DFT results

PET-OMAD-S (machine-learned potential) gives the (100) intermetallic YTaAl surface (P4/nmm) (6.1 Å slab) a specific surface energy of 1.62 J m⁻². MEAM (force field) gives the (11-20) intermetallic MnFe4Co surface (P3m1) (6.1 Å slab) a specific surface energy of 2.19 J m⁻². DFT (PBEsol) gives the (100) intermetallic TiNb4 surface (C2/m) (6.7 Å slab) a specific surface energy of 2.60 J m⁻². r2SCAN meta-GGA predicts that the (111) facet of calcium tin oxide (Ca6Sn2O) (Fm-3m) (22.5 Å slab) has a specific surface energy of 0.94 J m⁻². r2SCAN meta-GGA gives the (10-10) ordered In0.5Ga0.5O surface (R-3m) (5.2 Å slab) a specific surface energy of 1.33 J m⁻². mBEEF gives the (110) SrBiO2Br surface (P21/m) (10.8 Å slab) (remark: doubtful: it includes the strain energy of another functional's geometry) a specific surface energy of 0.39 J m⁻². optB88-vdW gives the (101) intermetallic Mg2Au3Bi surface (P4/mmm) (15.8 Å slab) (remark: doubtful: it includes the strain energy of another functional's geometry) a specific surface energy of 1.03 J m⁻². BEEF-vdW gives the (100) surface of NaAcPb2S4 (I4/mmm) (5.9 Å film) (remark: doubtful: it includes the strain energy of another functional's geometry) a specific surface energy of 0.31 J m⁻². r2SCAN meta-GGA gives the (10-10) trigonal Li2ZrF6 surface (12.9 Å slab) a specific surface energy of 0.36 J m⁻². r2SCAN meta-GGA gives the (010) facet of yttrium bismuth selenide (Y6BiSe5) (C2/m) (18.4 Å slab) a specific surface energy of 0.91 J m⁻². PET-MAD-S 1.6 (machine-learned potential) gives the (001) surface of Ti2Nb3N5 (C2/m) (9.7 Å film) a specific surface energy of 1.92 J m⁻². DFT (PBEsol) gives the (010) arsenopyrite-type FeAsSe surface (5.8 Å slab) a specific surface energy of 1.29 J m⁻². HSE06 hybrid DFT predicts that the (100) surface of ZnAl (P4/nmm) (9.8 Å film) (remark: doubtful: it includes the strain energy of another functional's geometry) has a specific surface energy of 0.89 J m⁻². DFT (PBEsol) predicts that the (10-10) intermetallic AuZn5 surface (P-62m) (8.2 Å slab) has a specific surface energy of 1.06 J m⁻². r2SCAN meta-GGA predicts that the (010) facet of strontium calcium zinc phosphide (SrCaZnP2) (Cmc21) (8.0 Å slab) has a specific surface energy of 0.93 J m⁻². HSE12s predicts that the (100) facet of rubidium gold sulfide (RbAuS2) (P4/mbm) (15.3 Å slab) (remark: doubtful: it includes the strain energy of another functional's geometry) has a specific surface energy of 0.18 J m⁻². r2SCAN meta-GGA gives the (100) intermetallic Ag5Cu3 surface (C2/m) (9.0 Å slab) a specific surface energy of 1.27 J m⁻². MACE-MPA-0 (machine-learned potential) gives the (11-20) intermetallic BaLaAu4 surface (P6/mmm) (7.1 Å slab) a specific surface energy of 0.65 J m⁻². vdW-DF2 predicts that the (110) facet of barium vanadium tin fluoride (BaVSn2F8) (P-1) (10.4 Å slab) (remark: doubtful: it includes the strain energy of another functional's geometry) has a specific surface energy of 0.26 J m⁻². MACE-MPA-0 (machine-learned potential) predicts that the (10-11) surface of GeSb2Se2Te2 (R-3m) (7.1 Å film) has a specific surface energy of 0.11 J m⁻². optB88-vdW predicts that the (010) surface of Ag2SiTe3 (P21/c) (7.3 Å film) (remark: doubtful: it includes the strain energy of another functional's geometry) has a specific surface energy of 0.32 J m⁻². HISS predicts that the (10-10) intermetallic TiNi3Zn2 surface (P-3m1) (10.6 Å slab) (remark: doubtful: it includes the strain energy of another functional's geometry) has a specific surface energy of 2.06 J m⁻². DFT (PBEsol) gives the (11-20) rhombohedral BaBiO3 surface (12.4 Å slab) a specific surface energy of 0.61 J m⁻². PET-OMat-S (machine-learned potential) gives the (110) intermetallic Pd2Au3CuSn6 surface (C2/m) (12.3 Å slab) a specific surface energy of 0.66 J m⁻².